formula, space group, system, theory, result
Hg2CdS3, "Cmc21, No. 36", "(1 1 0) surface plane, top layer Hg2S2, then HgCdS2, from the bulk band edges", HSE, electron affinity 4.60 eV
Mn3FeSi4, R3, "(10-11) surface, ending in MnSi over MnSi and Fe", r²SCAN, work function 4.29 eV
Sc3PtSi3, "Pnma, No. 62", "(1 0 1) surface plane, top layer Pt, then Si and Sc", r²SCAN, tensile surface stress averaged over directions 0.9 N/m
SbAsP2, "Cm, No. 8", -, HSE, calculated layer band gap 1.28 eV
SrZnPF, "P4/nmm, No. 129", "substitutional Li on the Zn site, at the chemical potential limit most favorable to the defect", r2SCAN with HSE06 band edges, formation energy with Fermi level at valence band top (charge 0) 0.39 eV; formation energy with Fermi level at valence band top (charge -1) 0.44 eV
quartz-type GeO2, -, pair made of substitutional Al on the Ge site and substitutional F on the O site, PBE0, transition level above valence band (+1/0) 0.96 eV
AgRh2F12, "P-1, No. 2", -, r2SCAN+rVV10, layer net moment 5 μB per formula unit; layer thickness between outermost nuclei 7.24 Å; layer spacing in the crystal 8.13 Å; shortest contact between layers 2.77 Å
YMnAlO5, "Pbam, No. 55", "(1 0 0) surface plane, top layer 2 O, then Y, from the bulk band edges", r2SCAN+U, ionization energy 6.27 eV